Calculated properties

Within DFT (PBE), tetragonal Cd2SeTe (P-4m2, #115) is found to have a lattice constant a of 4.540 Å, a c of 6.394 Å, a volumetric mass density of 5.436 g cm⁻³ and an avg. NN distance rNN of 2.747 Å.